r²SCAN+U predicts that the SrMgCoF₆ (101̄0) surface (P3̄1c, trigonal) (outermost layer Co (out of MgCo), subsurface half a layer of F, half a layer of F, Mg (out of MgCo) and Sr₂F₄) has an outward relaxation of surface Co atoms relative to the slab center of -0.26 Å.
r²SCAN+rVV10 predicts that the (110) surface of K2AuBi (Cmcm) (ending in K over Bi) has an outward relaxation of surface K atoms relative to the slab center of -0.47 Å.
r²SCAN with HSE06 band edges gives C_As in chalcopyrite MgSiAs₂ (defect formation energy minimized over growth conditions) (remark: further charges may be stable) a defect formation energy E^f for a mid-gap Fermi level of 2.19 eV.
r²SCAN with HSE06 band edges gives Zn_Sr in SrZn₂As₂ (P3̄m1, trigonal) (remark: further charges may be stable) a PL FWHM (300 K, hole capture, initial charge -2) of 0.23 eV.
r²SCAN with HSE06 band edges gives Tb on In's site in CuInSeS (Cc) (in the growth that favours it most) a defect formation energy E^f for a mid-gap Fermi level of 1.17 eV.
HSE06 predicts that the Sb₂S₃ (011) surface (P2₁/m, monoclinic) (outermost layer S, subsurface S and S, from the bulk band edges) has a CBM depth below vacuum of 4.45 eV.
HSE06 predicts that F_Se in CsTeSe₃ (P2₁/c, monoclinic) (Wyckoff position 4e at (0.12, 0.6, 0.47)) (remark: further charges may be stable) has an ε(+/0) − E_v of 0.30 eV, an E_c − ε(+/0) of 1.00 eV, an ε(0/−) − E_v of 0.44 eV and an E_c − ε(0/−) of 0.86 eV.
r²SCAN with HSE06 band edges predicts that Co_Ga in tetragonal AgGaS₂ has an ε(0/−) − E_v of 0.89 eV and an E_c − ε(0/−) of 1.36 eV.
r2SCAN predicts that corundum-type Mg₄Nb₂O₉ has a closest Nb–O contact distance of 1.90 Å and a closest Mg–O contact distance of 2.02 Å.
DD-RSH-CAM predicts that La on Ta's site in monoclinic LaTaO4 (P21/c) (remark: further charges may be stable) has an ε(0/2−) − E_v of 2.23 eV and an E_c − ε(0/2−) of 3.95 eV.
r²SCAN+rVV10 gives the Bi₈Se₃ (011̄2) surface (R3̄m, rhombohedral) (outermost layer Bi, subsurface Bi and Se) a surface energy averaged over both terminations of 0.56 J/m^2 and a half the trace of the mean surface stress tensor (tensile positive) of 0.8 N/m.
r²SCAN+U+rVV10 predicts that the CoPO₃F·3H₂O (010) surface (P1̄, triclinic) (outermost layer H, subsurface H and F) has a μ_loc (topmost Co atoms) of 2.65 Bohr magnetons.